r2SCAN+rVV10 run on monoclinic AlCs6Sb3 (P21/m), (010) surface, 12.9 Å film finished: E_vac − E_VBM = 2.31 eV
r²SCAN run on tetragonal ordered Ta0.75Nb0.25Ru (P4/mmm), Pt-on-Ru substitution (site 4 of 4), 6.25% Pt finished: mean density of states in a window of roughly ±0.4 eV centred on EF = 0.743 states/eV per atom
r²SCAN run on Sn2Ge13Si (Cm), neutral Ge interstitial, 32-atom cell, from the pure elements finished: defect formation energy = 3.55 eV
r²SCAN run on rhombohedral AlB4P3As2 (R3m) finished: computed maximum gap around the Fermi energy = 0.485 eV, computed energy gap between occupied and unoccupied states = 0.485 eV
GGA-PBEsol run on Pd8SbTe2, (100) film, about 7 Å thick (on the ordered crystal's own axes) finished: mean density of states in a window of roughly ±0.2 eV centred on EF = 0.401 states/eV per atom
SCAN+rVV10 run on PdSeI2 (P-1) (remark: doubtful: the gap is so narrow that the bands may be inverted) finished: orientationally averaged effective hole mass (harmonic average) = 0.636 mₑ
PBEsol+DMFT run on L21 AlCo2Ti finished: largest lasting magnetic moment of any d shell in the paramagnetic regime = 0.341 μB, maximum instantaneous local moment of a d shell = 1.582 μB
r²SCAN run on rhombohedral GaY8Ge3Te4 (R-3m), neutral Te on the Y site (next to 3 Ge and 3 Te), 32-atom cell finished: average outward displacement of the defect's nearest neighbors = 0.075 Å, maximum displacement of a host atom from its unrelaxed position = 0.202 Å